Relaxed structures from a DFT study of atomic H adsorbed on Ru(10-15) precovered with 1.8 dmpd per nm²

They can include metastable forms and reference structures, such as a clean host or a free molecule. Learned potentials proposed many of the starting structures, and made any amorphous part.

A slab (C21H34Ru100), relaxed in rev-vdW-DF2 with the first 50 atoms held:
155
Lattice="14.2115 0 0 -6.4626 11.9131 0 0 0 25" pbc="T T F"
Ru 7.378 0.919 6
Ru 6.086 3.301 6
Ru 4.793 5.684 6
Ru 3.501 8.067 6
Ru 2.208 10.449 6
Ru 0.273 0.148 6.134
Ru -1.02 2.53 6.134
Ru -2.312 4.913 6.134
Ru -3.605 7.296 6.134
Ru -4.897 9.678 6.134
Ru 4.793 1.058 6.803
Ru 3.501 3.441 6.803
Ru 2.208 5.824 6.803
Ru 0.916 8.206 6.803
Ru -0.377 10.589 6.803
Ru 11.899 0.287 6.937
Ru 10.607 2.67 6.937
Ru 9.314 5.053 6.937
Ru 8.022 7.435 6.937
Ru 6.729 9.818 6.937
Ru 2.208 1.198 7.607
Ru 0.916 3.581 7.607
Ru -0.377 5.963 7.607
Ru -1.669 8.346 7.607
Ru -2.962 10.729 7.607
Ru 9.314 0.427 7.741
Ru 8.022 2.81 7.741
Ru 6.729 5.192 7.741
Ru 5.437 7.575 7.741
Ru 4.144 9.957 7.741
Ru -0.377 1.338 8.411
Ru -1.669 3.72 8.411
Ru -2.962 6.103 8.411
Ru -4.254 8.485 8.411
Ru -5.547 10.868 8.411
Ru 6.729 0.567 8.544
Ru 5.437 2.949 8.544
Ru 4.144 5.332 8.544
Ru 2.852 7.714 8.544
Ru 1.559 10.097 8.544
Ru 11.25 1.477 9.214
Ru 9.957 3.86 9.214
Ru 8.665 6.242 9.214
Ru 7.372 8.625 9.214
Ru 6.08 11.008 9.214
Ru 4.144 0.706 9.348
Ru 2.852 3.089 9.348
Ru 1.559 5.471 9.348
Ru 0.267 7.854 9.348
Ru -1.026 10.237 9.348
Ru 8.67 1.614 10.018
Ru 7.381 3.999 10.019
Ru 6.085 6.383 10.017
Ru 4.794 8.766 10.011
Ru 3.501 11.152 10.01
Ru 1.564 0.853 10.127
Ru 0.262 3.231 10.133
Ru -1.022 5.619 10.126
Ru -2.311 7.993 10.122
Ru -3.608 10.379 10.11
Ru 6.083 1.762 10.776
Ru 4.794 4.131 10.772
Ru 3.493 6.515 10.796
Ru 2.202 8.906 10.793
Ru 0.914 11.291 10.789
Ru 13.184 0.967 10.937
Ru 11.878 3.372 10.902
Ru 10.586 5.758 10.943
Ru 9.303 8.128 10.95
Ru 8.014 10.512 10.953
Ru 3.478 1.897 11.633
Ru 2.168 4.263 11.613
Ru 0.904 6.645 11.644
Ru -0.405 9.037 11.639
Ru -1.701 11.412 11.611
Ru 10.591 1.116 11.736
Ru 9.297 3.491 11.74
Ru 8.003 5.875 11.719
Ru 6.713 8.263 11.711
Ru 5.426 10.649 11.716
Ru 0.875 1.994 12.337
Ru -1.719 6.833 12.326
Ru -2.988 9.171 12.325
Ru -4.273 11.564 12.325
Ru -0.416 4.381 12.395
Ru 7.982 1.243 12.475
Ru 6.714 3.631 12.462
Ru 5.396 5.998 12.466
Ru 4.112 8.392 12.481
Ru 2.795 10.781 12.471
Ru 12.479 2.146 13.113
Ru 11.262 4.585 13.143
Ru 8.761 9.38 13.133
Ru 9.976 6.988 13.15
Ru 1.59 8.611 13.235
Ru 0.312 10.916 13.249
Ru 7.427 11.718 13.152
Ru 5.467 1.364 13.301
Ru 4.168 3.802 13.314
Ru 2.935 6.165 13.265
H 3.061 7.827 14.091
C 0.1 4.489 14.539
H 1.035 5.057 14.589
H 7.842 6.379 14.676
H 0.213 3.446 14.84
C -1.043 5.238 14.948
H 0.135 7.059 14.856
H 7.015 8.483 14.881
H 5.796 10.415 14.878
C 5.462 0.006 15.035
C 8.863 6.66 14.963
H -1.615 7.355 15.036
C 6.677 11.049 15.043
H 9.582 2.204 15.1
C 7.991 8.961 15.053
H -2.026 11.533 15.068
C 12.211 2.195 15.206
C 11.375 3.379 15.169
H 9.256 3.938 15.221
C -2.356 4.738 15.231
C 7.943 10.393 15.242
H 3.649 1.883 15.307
C 4.657 2.318 15.302
H 6.785 4.336 15.303
C 3.412 4.437 15.275
C -0.792 6.682 15.318
C 9.093 8.047 15.269
C 4.681 3.769 15.423
H -0.257 11.16 15.382
H 11.645 1.301 15.489
C 5.738 1.369 15.451
H 2.498 3.866 15.456
C 9.933 3.14 15.555
H 3.359 5.479 15.629
H 9.354 5.924 15.603
H -1.032 2.259 15.716
H 11.196 5.455 15.724
H 5.673 5.644 15.732
H -4.196 10.984 15.678
H 6.492 11.908 15.685
H -3.275 9.144 15.778
H 1.06 0.352 15.861
H 7.779 0.877 15.886
C 5.876 4.572 15.876
H 7.452 2.615 15.977
C -5.222 11.19 16.002
C 7.031 1.63 16.173
C -3.954 8.382 16.181
H -0.667 6.738 16.416
H -3.359 7.481 16.374
H 9.854 3.04 16.656
H 6.084 4.401 16.947
H -5.295 10.969 17.082
H -4.331 8.745 17.151
H 6.862 1.544 17.263

A slab (C21H34Ru100), relaxed in rev-vdW-DF2 with the first 50 atoms held:
155
Lattice="14.2115 0 0 -6.4626 11.9131 0 0 0 25" pbc="T T F"
Ru 7.378 0.919 6
Ru 6.086 3.301 6
Ru 4.793 5.684 6
Ru 3.501 8.067 6
Ru 2.208 10.449 6
Ru 0.273 0.148 6.134
Ru -1.02 2.53 6.134
Ru -2.312 4.913 6.134
Ru -3.605 7.296 6.134
Ru -4.897 9.678 6.134
Ru 4.793 1.058 6.803
Ru 3.501 3.441 6.803
Ru 2.208 5.824 6.803
Ru 0.916 8.206 6.803
Ru -0.377 10.589 6.803
Ru 11.899 0.287 6.937
Ru 10.607 2.67 6.937
Ru 9.314 5.053 6.937
Ru 8.022 7.435 6.937
Ru 6.729 9.818 6.937
Ru 2.208 1.198 7.607
Ru 0.916 3.581 7.607
Ru -0.377 5.963 7.607
Ru -1.669 8.346 7.607
Ru -2.962 10.729 7.607
Ru 9.314 0.427 7.741
Ru 8.022 2.81 7.741
Ru 6.729 5.192 7.741
Ru 5.437 7.575 7.741
Ru 4.144 9.957 7.741
Ru -0.377 1.338 8.411
Ru -1.669 3.72 8.411
Ru -2.962 6.103 8.411
Ru -4.254 8.485 8.411
Ru -5.547 10.868 8.411
Ru 6.729 0.567 8.544
Ru 5.437 2.949 8.544
Ru 4.144 5.332 8.544
Ru 2.852 7.714 8.544
Ru 1.559 10.097 8.544
Ru 11.25 1.477 9.214
Ru 9.957 3.86 9.214
Ru 8.665 6.242 9.214
Ru 7.372 8.625 9.214
Ru 6.08 11.008 9.214
Ru 4.144 0.706 9.348
Ru 2.852 3.089 9.348
Ru 1.559 5.471 9.348
Ru 0.267 7.854 9.348
Ru -1.026 10.237 9.348
Ru 8.67 1.619 10.013
Ru 7.375 4.004 10.019
Ru 6.079 6.385 10.002
Ru 4.794 8.77 10.017
Ru 3.501 11.149 10.024
Ru 1.567 0.84 10.122
Ru 0.276 3.236 10.11
Ru -1.016 5.617 10.121
Ru -2.313 7.992 10.12
Ru -3.604 10.39 10.122
Ru 6.084 1.754 10.77
Ru 4.787 4.14 10.796
Ru 3.492 6.516 10.787
Ru 2.202 8.906 10.795
Ru 0.904 11.296 10.77
Ru 11.888 3.375 10.936
Ru 10.586 5.744 10.945
Ru 13.181 0.978 10.953
Ru 9.295 8.122 10.953
Ru 8.011 10.5 10.981
Ru 3.474 1.884 11.612
Ru 2.194 4.273 11.649
Ru -0.412 9.028 11.614
Ru -1.68 11.421 11.635
Ru 10.59 1.136 11.708
Ru 9.294 3.496 11.713
Ru 7.995 5.869 11.714
Ru 0.889 6.654 11.65
Ru 6.712 8.26 11.704
Ru 5.437 10.66 11.738
Ru 0.906 2.024 12.313
Ru -0.401 4.407 12.322
Ru -1.677 6.744 12.326
Ru -2.985 9.168 12.341
Ru -4.291 11.593 12.337
Ru 8.006 1.261 12.453
Ru 6.689 3.629 12.463
Ru 5.38 5.987 12.473
Ru 4.065 8.38 12.495
Ru 2.807 10.778 12.485
Ru 12.642 2.243 13.127
Ru 10.019 7.012 13.149
Ru 11.275 4.564 13.151
Ru 2.889 6.19 13.226
Ru 8.676 9.34 13.21
H 4.428 10.117 13.239
Ru 7.469 11.791 13.164
Ru 5.461 1.433 13.3
Ru 4.168 3.819 13.26
Ru 1.574 8.555 13.256
Ru 0.307 10.948 13.298
H -2.379 9.098 14.238
C -3.288 8.465 14.544
H 6.111 6.776 14.636
H 8.276 5.656 14.736
H 9.738 3.16 14.833
C 8.839 6.588 14.872
C 10.488 3.927 15.047
C 7.997 7.772 15.02
H -3.224 11.253 14.965
H 5.935 8.483 15.125
C -4.309 9.395 15.111
H 8.975 0.699 15.24
H 11.181 1.443 15.152
C 12.082 2.072 15.166
C 4.61 2.225 15.152
H -2.813 7.743 15.237
C 0.556 9.858 15.18
H 5.83 11.357 15.244
C 6.822 11.831 15.196
C 6.057 0.219 15.315
C 13.323 1.363 15.269
C 11.829 3.497 15.281
C 6.531 7.573 15.28
H 3.717 1.624 15.358
C 5.934 1.666 15.389
H 0.628 2.953 15.377
C 8.576 9 15.413
H -0.42 9.425 15.432
C 0.777 11.285 15.373
H 8 2.373 15.488
H 4.485 3.286 15.467
H 1.4 9.202 15.486
H -1.345 11.59 15.451
H 1.239 1.314 15.59
H 6.768 3.635 15.595
H -0.483 4.584 15.557
H 10.124 4.768 15.632
H 9.572 6.508 15.688
C -3.778 10.668 15.718
H 2.878 10.937 15.657
C 0.39 1.975 15.808
H 7.569 11.34 15.82
C 2.148 11.747 15.809
C 7.008 2.6 15.886
C -1.469 4.458 16.02
H 7.944 9.689 15.97
H -1.935 5.453 16.056
H -4.576 11.3 16.126
H 6.397 7.225 16.323
H -3.084 10.427 16.545
H 8.607 0.1 16.882
H 0.313 2.089 16.905
H 7.065 2.559 16.99
H -1.317 4.109 17.057

A slab (C21H34Ru100), relaxed in rev-vdW-DF2 with the first 50 atoms held:
155
Lattice="14.2115 0 0 -6.4626 11.9131 0 0 0 25" pbc="T T F"
Ru 7.378 0.919 6
Ru 6.086 3.301 6
Ru 4.793 5.684 6
Ru 3.501 8.067 6
Ru 2.208 10.449 6
Ru 0.273 0.148 6.134
Ru -1.02 2.53 6.134
Ru -2.312 4.913 6.134
Ru -3.605 7.296 6.134
Ru -4.897 9.678 6.134
Ru 4.793 1.058 6.803
Ru 3.501 3.441 6.803
Ru 2.208 5.824 6.803
Ru 0.916 8.206 6.803
Ru -0.377 10.589 6.803
Ru 11.899 0.287 6.937
Ru 10.607 2.67 6.937
Ru 9.314 5.053 6.937
Ru 8.022 7.435 6.937
Ru 6.729 9.818 6.937
Ru 2.208 1.198 7.607
Ru 0.916 3.581 7.607
Ru -0.377 5.963 7.607
Ru -1.669 8.346 7.607
Ru -2.962 10.729 7.607
Ru 9.314 0.427 7.741
Ru 8.022 2.81 7.741
Ru 6.729 5.192 7.741
Ru 5.437 7.575 7.741
Ru 4.144 9.957 7.741
Ru -0.377 1.338 8.411
Ru -1.669 3.72 8.411
Ru -2.962 6.103 8.411
Ru -4.254 8.485 8.411
Ru -5.547 10.868 8.411
Ru 6.729 0.567 8.544
Ru 5.437 2.949 8.544
Ru 4.144 5.332 8.544
Ru 2.852 7.714 8.544
Ru 1.559 10.097 8.544
Ru 11.25 1.477 9.214
Ru 9.957 3.86 9.214
Ru 8.665 6.242 9.214
Ru 7.372 8.625 9.214
Ru 6.08 11.008 9.214
Ru 4.144 0.706 9.348
Ru 2.852 3.089 9.348
Ru 1.559 5.471 9.348
Ru 0.267 7.854 9.348
Ru -1.026 10.237 9.348
Ru 8.669 1.62 10.015
Ru 7.379 4.005 10.016
Ru 6.087 6.388 10.019
Ru 4.79 8.768 10.001
Ru 3.498 11.151 10.008
Ru 1.564 0.862 10.125
Ru 0.271 3.224 10.129
Ru -1.021 5.615 10.111
Ru -2.308 8.001 10.122
Ru -3.605 10.372 10.115
Ru 6.076 1.764 10.772
Ru 4.789 4.137 10.771
Ru 3.495 6.524 10.79
Ru 2.201 8.903 10.791
Ru 0.904 11.29 10.793
Ru 10.603 5.749 10.934
Ru 13.18 0.977 10.976
Ru 11.891 3.356 10.955
Ru 9.293 8.13 10.95
Ru 8.002 10.508 10.953
Ru 3.489 1.888 11.64
Ru 2.176 4.268 11.618
Ru 0.896 6.642 11.642
Ru -0.398 9.043 11.65
Ru -1.705 11.416 11.613
Ru 10.582 1.116 11.714
Ru 9.295 3.513 11.707
Ru 8.008 5.881 11.719
Ru 6.703 8.253 11.717
Ru 5.407 10.646 11.707
Ru 0.875 2.066 12.341
Ru -0.404 4.407 12.331
Ru -1.695 6.798 12.322
Ru -2.966 9.127 12.325
Ru -4.272 11.547 12.334
Ru 7.979 1.248 12.462
Ru 6.71 3.648 12.452
Ru 5.404 6.019 12.456
Ru 4.095 8.368 12.467
Ru 2.802 10.786 12.474
Ru 11.338 4.625 13.127
Ru 10.024 6.981 13.144
Ru 12.53 2.217 13.165
Ru 1.617 8.539 13.233
Ru 8.729 9.405 13.153
Ru 7.389 11.734 13.202
Ru 5.492 1.424 13.312
Ru 4.166 3.82 13.296
Ru 2.869 6.212 13.257
Ru 0.283 10.984 13.262
H 1.763 10.207 14.084
H -3.606 11.435 14.221
C -4.538 10.846 14.537
H 10.244 1.762 14.554
H 4.862 9.229 14.698
H 2.115 1.678 14.786
H 6.971 8.11 14.768
C 11.27 1.941 14.902
H 9.578 3.944 14.939
C 7.56 9.026 14.902
C 10.603 4.312 15.085
C 3.383 4.725 15.14
C 6.743 10.231 15.054
H 4.672 10.944 15.134
C -5.535 11.822 15.06
C 5.633 0.386 15.23
H 8.564 6.037 15.174
C 9.535 6.546 15.173
H -4.1 10.12 15.247
C 4.772 2.693 15.323
H 7.69 3.077 15.332
C 11.608 3.286 15.277
H 6.78 4.812 15.258
C 10.724 5.739 15.269
C 5.275 10.044 15.321
H 4.628 0.007 15.446
C 5.918 1.799 15.397
H 2.49 4.148 15.408
C 4.703 4.141 15.355
H 3.295 5.799 15.429
C 7.348 11.466 15.406
H 11.661 1.131 15.519
H 3.817 2.194 15.491
H -1.32 6.046 15.493
H 5.587 6.096 15.483
C 1.482 1.215 15.563
H -0.032 11.604 15.55
H 8.002 1.376 15.696
H -2.314 7.496 15.681
H 8.294 8.914 15.711
H 0.696 1.933 15.822
H -0.616 4.077 15.825
C 5.834 5.056 15.755
H 9.55 7.469 15.758
H 13.216 0.293 15.942
C 7.295 2.203 15.863
C -2.275 6.416 15.882
C -1.443 3.484 16.236
H 5.138 9.732 16.374
H 2.107 1.04 16.459
H -1.042 2.506 16.529
H 5.996 5.016 16.847
H 7.284 2.433 16.944
H -2.285 6.272 16.978
H -1.793 3.985 17.153
